First-principles data

[r2SCAN] P substituting for Co at the coincidence interface of Si-terminated CoSi2(111) with Ti(0001), one solute atom per 0.86 nm², matched at 7:12 surface cells, rotated by 10.9°, Ti strained by -2.2% and -2.2% (remark: not checked against measurements; an idealized interface, with no sites tried inside the Ti; the partner has distorted; the fracture surfaces are metastable; the host has moments that may be an artifact; the interface was relaxed in a higher electronic state; the conductor would break within itself first): free-surface segregation energy from a substitutional site in bulk CoSi2 (negative if bound) (solute on the CoSi2 fracture surface) = -1.51 eV
[HSE06] bixbyite In₂O₃ (Ia-3, no. 206), interstitial O, charge +1, spin 1/2, about C1 symmetry, nucleus: In with 6 O at 2.13 to 2.25 Å, 4.85 Å from the atom with the most spin (remark: the isotropic part lacks core polarization): principal ¹¹⁵In hyperfine value (smallest in size) = -3.19 MHz, principal ¹¹⁵In hyperfine value (middle in size) = -4.72 MHz, principal ¹¹⁵In hyperfine value (largest in size) = -4.85 MHz
[LAK] cubic Laves phase ZrNi₂, r2SCAN structure (remark: the lattice has imaginary phonons at 295 K in one or more functionals): product ρλ of resistivity and mean free path (constant mean free path) = 12.2 ×10⁻¹⁶ Ω m²
[a mean-field microkinetic model on rev-vdW-DF2 (worse than guessing on published processes)] thermal ALD of Ni2Si on Ni-terminated δ-Ni2Si(100) (axes b < a < c) from NiCp2, then SiHCl3, then H2, doses: 10 Pa for 2 s then 100 Pa for 10 s then 100 Pa for 10 s, with 5 s purges (remark: this model missed its lab check; the model has no sink for the precursor's carbon, so any that stays limits growth; some by-products' volatility is assumed; the precursor may go on decomposing, so the real window may end far lower; the film may be impure; a dose's limit may be the assumed depth at some temperatures): lowest temperature of the ALD window (scanned from 50 to 400 °C) = 175 °C
[r2SCAN] β-Ga₂O₃, Ca at the Ga position, on the 4i site with 6 O neighbours at a mean 2.00 Å: unpaired electrons (charge 0) = 1, unpaired electrons (charge -1) = 0.0
[PBEsol on HSE06 geometries] sinoite (Si₂N₂O), B at the Si position adjacent to a N vacancy, charge -1, spin 1/2, about C1 symmetry, nucleus: Si with 1 O at 1.68 Å, 2 N at 1.81 to 1.83 Å and 1 Si at 2.48 Å, 2.92 Å from the atom with the most spin (remark: this charge is never the stable one; the isotropic part lacks core polarization): isotropic ²⁹Si hyperfine coupling a = -179 MHz, axial ²⁹Si hyperfine coupling b (A∥ = a + 2b) = -19.0 MHz
[r2SCAN] amorphous In-Ga-Zn oxide (In:Ga:Zn = 1:3:6), O atom (bonded to 1 Ga and 2 Zn; 2.81 Å from the defect) at an O vacancy (charge +2; the missing O was bonded to 2 Ga and 1 Zn; nearest metals Ga at 1.8 Å, Zn at 2.0 Å, Ga at 2.7 Å, Zn at 3.0 Å and Zn at 3.5 Å) (remark: not checked against measurements; a learned potential made the glass; includes a lasting rearrangement of the glass; without the cell's charged background, about 0.2 eV higher per unit of positive charge; with the core hole its sign may differ): initial-state O 1s binding-energy shift (relative to its element's mean in the defect-free film) = 0.03 eV, initial-state O 1s binding-energy shift (relative to the same atom without the defect) = 0.11 eV
[r2SCAN] amorphous InGaO_x (In/Ga = 3/1), O atom (bonded to 1 In and 2 Ga; 3.04 Å from the defect) at an O vacancy holding two H (charge +2; as one H on metal and a hydroxyl; the missing O was bonded to 1 In and 2 Ga; nearest metals Ga at 1.7 Å, Ga at 2.2 Å, In at 2.4 Å, In at 3.2 Å and Ga at 3.4 Å) (remark: such values missed their lab check; a learned potential made the glass; includes a lasting rearrangement of the glass): quadrupole coupling C_Q of ¹⁷O = 3.33 MHz, field-gradient asymmetry η = 0.26
[r2SCAN] MnP-type NiSi (Pnma, no. 62), B at the Si position adjacent to a Si vacancy, in the lowest form on its migration path (remark: a rival form or path lies close; not checked against measurements): lowest principal value of the elastic dipole (positive if it expands the crystal) = -18.4 eV, middle principal value of the elastic dipole (positive if it expands the crystal) = -13.2 eV, highest principal value of the elastic dipole (positive if it expands the crystal) = -6.1 eV
[LAK] Heusler Ni2HfAl (Fm-3m) (remark: not checked against measurements): ballistic conductance per area (across the (001) plane) = 0.671 ×10¹⁵ S/m², ballistic conductance per area (across the (110) plane) = 0.770 ×10¹⁵ S/m², ballistic conductance per area (across the (111) plane) = 0.830 ×10¹⁵ S/m², ballistic conductance per area (mean over all planes) = 0.768 ×10¹⁵ S/m²
[r2SCAN+rVV10] W adatom on free-standing 1H-MoS₂ monolayer with a MoS_6 vacancy, one Mo removed with all six nearest S (remark: not checked against measurements; the empty opening is metastable; a trap on the path costs more to leave; assumes that the spin changes freely; leaving the opening costs more): barrier to pass through the sheet from where it lands = 0.44 eV
[r2SCAN+rVV10] non-crystalline SiO₂ with 4.1 surface OH groups per square nanometer, bis(ethylcyclopentadienyl)ruthenium adsorbed on a full inhibitor layer of (dimethylamino)trimethylsilane (bound by SiMe3(NMe2) + H* → SiC3H9* + C2H7N; 2.8 per nm²), less one molecule per cell,, 1.45 nm² cell (remark: not checked against measurements; one patch of a glass that a learned potential made; the slab has a lower form): molecular adsorption energy (negative if bound) = -0.76 eV
[PBE0-D3(BJ)//ωB97X-D3(BJ)] gas-phase dissociative ionization e⁻ + GaMe(iPr) → GaMe⁺ + iPr + 2 e⁻ (remark: not checked against measurements): thermochemical threshold energy at 0 K = 8.74 eV
[r2SCAN+rVV10] bare W(110) slab, reaction Ru(EtCp)2 → C14H17Ru* + H* (by C-H scission; Ru(EtCp)2 = bis(ethylcyclopentadienyl)ruthenium) at a full inhibitor layer of butylphosphonic acid (bound by BuPO3H2 → PC4H10O3* + ½ H2; 5.4 per nm²), less one molecule per cell,, 1.48 nm² cell (remark: not checked against measurements; the reference layer relaxed to a lower form): reaction energy (from the separated reactants to the adsorbed products) = 0.85 eV
[rev-vdW-DF2] H₂* + F* → HF* + H* on an N/Ti-terminated TiN(100) slab (remark: this method missed its lab check; freeing the products takes more than this barrier; DFT didn't follow the whole path; a reactant or product has no intact minimum): activation barrier from the separately adsorbed reactants = 1.48 eV
[r2SCAN] crystalline germanium (Fd-3m) with 3.4×10²⁰ cm⁻³ of tin impurities occupying 0.781% of the lattice sites, periodic array of neutral dopants, at the undoped r2SCAN lattice, no spin-orbit coupling, conduction band edge taken at L (remark: not checked against measurements): band velocity relative to the undoped band's (corrected for the array's band folding, conduction band, at the level that one electron per dopant would reach) = 1, spectral weight kept by the unfolded band (conduction band, at the level that one electron per dopant would reach) = 99 %, share of the band on Sn (conduction band, at the level that one electron per dopant would reach) = 0.4 %, share of the band on the replaced atom before doping (conduction band, at the level that one electron per dopant would reach) = 0.8 %